DFT results

formula; symmetry; method; result
CsLiNpS3; Cmcm; r2SCAN+rVV10; "m*_h,a 2.0 m_e; hole eff. mass (c direction) 2.8 m_e; hole effective mass along the b axis 45 m_e"
CsTmS2; P6_3/mmc; r2SCAN+rVV10; "hole eff. mass (ab plane) 0.81 m_e; hole eff. mass (c direction) 10 m_e"